Computed values

| Compound | Space group | System | Method | Remark | Bulk modulus [GPa] | observed |
|---|---|---|---|---|---|---|
| CrOs3Al2 | Cmmm | - | SevenNet-0 (machine-learned potential) | - | 219 | - |
| tetragonal NaCuHgSnTe4 | #82 | - | SevenNet-0 (machine-learned potential) | - | 29 | - |
| tetragonal Ti3Fe2Ag | #123 | - | r2SCAN | - | 159 | - |
| trigonal Fe9Al2Si | #164 | - | r2SCAN | - | 168 | - |
| HfNbMnFe | F-43m | - | PBEsol | - | 213 | - |
| monoclinic Ni5Si | #12 | - | SevenNet-l3i5 (machine-learned potential) | - | 214 | - |
| tetragonal Mn8FeCoZn2 | #139 | - | PBEsol | not the ground state; doubtful | 172 | - |
| NaHTe | P21/m | - | BEEF-vdW | - | 15 | - |
| tetragonal Pb2SnZnTe4 | #123 | - | PET-MAD-S 1.6 (machine-learned potential) | - | 40 | - |
| orthorhombic Mn2Mo2Cr3Ru | #47 | - | MACE-MPA-0 (machine-learned potential) | - | 196 | - |
| rhombohedral Cd2Zn5S5Se2 | #160 | - | Stillinger-Weber (force field) | - | 78 | - |
| RhAl | P213 | - | r2SCAN | - | 195 | - |
| orthorhombic Ga2AlN3 | #21 | - | PET-OMat-S (machine-learned potential) | - | 175 | - |
| Pt2CuZn | I4/mmm | - | PET-OMAD-S (machine-learned potential) | - | 195 | - |
| hexagonal HfN | #194 | initial structure: P63/mmc | PBEsol | - | 285 | HfN (rock salt, Fm-3m): bulk modulus 306 GPa (from single-crystal elastic constants) |
| hexagonal Bi2GeN | #194 | - | MACE-MPA-0 (machine-learned potential) | - | 79 | - |